DFT results

cubic CoFe (Pm-3m), under uniaxial tension along [111], all other stress components relaxed by GGA-PBEsol -> d(Co–Fe) of the most stretched bond at tensile strain ε = 0% 2.426 Å, d(Co–Fe) of the most stretched bond at tensile strain ε = 1% 2.451 Å, d(Co–Fe) of the most stretched bond at tensile strain ε = 2.5% 2.487 Å, d(Co–Fe) of the most stretched bond at tensile strain ε = 5% 2.548 Å, d(Co–Fe) of the most stretched bond at tensile strain ε = 7.5% 2.608 Å, d(Co–Fe) of the most stretched bond at tensile strain ε = 10% 2.669 Å